Computed values

Crystal, Case, Functional, Remark, Result
H/Si(111) at a coverage of one H on every top-layer Si atom, "etch step (*Si)GeH2F + H2O(g) → *SiH + GeH2F(OH)(g) (H2O breaking the last Ge-Si back bond), cell area 1.15 nm²", transition-state theory on r²SCAN+rVV10, this method missed its lab check on barriers, "log10 reaction rate (s⁻¹ per free site, from gas, 1 Torr, 25 °C) -20.9; log10 reaction rate (s⁻¹ per free site, from gas, 1 Torr, 250 °C) -11.0; log10 reaction rate (s⁻¹ per free site, from gas, 1 Torr, 600 °C) -5.5; log base 10 of the per-second reaction rate constant of the adsorbed species at 25 °C -16.0; log base 10 of the per-second reaction rate constant of the adsorbed species at 250 °C -4.3; log base 10 of the per-second reaction rate constant of the adsorbed species at 600 °C 2.0"
α-cristobalite SiO2(101) with 4.9 single silanols per nm², "reaction O-MoCl3(OH)* + H2O → O-MoCl2(OH)2* + HCl (co-reactant's ligand exchange; following O-H* + MoCl5 → O-MoCl4* + HCl and then O-MoCl4* + H2O → O-MoCl3(OH)* + HCl; the grafted Mo is bonded to one O of the surface), 1.63 nm² cell", transition-state theory on r²SCAN+rVV10, this method missed its lab check on barriers; the products lie above the transition state, "base-10 logarithm of the per-site rate (s⁻¹, per free site) of barrier crossing from the gas at 1 Torr and 300 °C 3.5; base-10 logarithm of the per-site rate (s⁻¹, per free site) of barrier crossing from the gas at 1 Torr and 400 °C 3.1; log10[k(100 °C)/s⁻¹], starting from the adsorbed state 1.6; log10[k(200 °C)/s⁻¹], starting from the adsorbed state 3.7; log10[k(300 °C)/s⁻¹], starting from the adsorbed state 5.1; log10[k(400 °C)/s⁻¹], starting from the adsorbed state 6.1"